Simulation summary

compound; space group; case; method; remark; result
monoclinic HfO2; P21/c; Sn on Hf's site next to Zr on Hf's site; PBE0; -; "binding energy Eb (isolated defects minus complex) for Sn_Hf[0] + Zr_Hf[0] → (Sn_Hf–Zr_Hf)[0] 0.00 eV; binding energy Eb (isolated defects minus complex) for Sn_Hf[2-] + Zr_Hf[0] → (Sn_Hf–Zr_Hf)[2-] 0.06 eV"
monoclinic zirconium(IV) oxide; P2_1/c, #14; gallium-aluminum pair (Ga_Zr–Al_Zr); HSE06; "the host may rearrange around Al_Zr–Ga_Zr(+1); the host may rearrange around Al_Zr(+1)"; binding energy Eb (isolated defects minus complex) for Al_Zr[+] + Ga_Zr[0] → (Al_Zr–Ga_Zr)[+] 1.71 eV
α-quartz silicon(IV) oxide; -; hafnium-carbon pair (Hf_Si–C_Si); HSE06; C_Si–Hf_Si can rearrange into a lower defect; "binding energy Eb (isolated defects minus complex) for Fermi energy at the valence band edge 0.95 eV; binding energy Eb (isolated defects minus complex) for Fermi energy at mid-gap 0.71 eV; binding energy Eb (isolated defects minus complex) for neutral defects 0.71 eV"
alpha-Al2O3; R-3c; C on Al's site next to N on O's site; HSE06; "C_Al–N_O(+4) has rearranged away from the named sites; N_O(+4) may not be converged"; binding energy Eb (isolated defects minus complex) for Fermi energy at the valence band edge 1.71 eV
4H-carborundum; -; nitrogen-chlorine pair (N_i–Cl_C); r2SCAN; N_i can rearrange into a lower defect; "binding energy Eb (isolated defects minus complex) for Cl_C[+] + N_i[-] → (Cl_C–N_i)[0] 2.63 eV; binding energy Eb (isolated defects minus complex) for Cl_C[0] + N_i[-] → (Cl_C–N_i)[-] 2.13 eV"
beta-gallium sesquioxide; -; germanium-iron pair (Ge_Ga–Fe_Ga); r2SCAN; -; "binding energy Eb (isolated defects minus complex) for Fe_Ga[+] + Ge_Ga[+] → (Fe_Ga–Ge_Ga)[2+] -0.34 eV; binding energy Eb (isolated defects minus complex) for Fe_Ga[0] + Ge_Ga[+] → (Fe_Ga–Ge_Ga)[+] 0.03 eV; binding energy Eb (isolated defects minus complex) for Fe_Ga[-] + Ge_Ga[+] → (Fe_Ga–Ge_Ga)[0] 0.46 eV"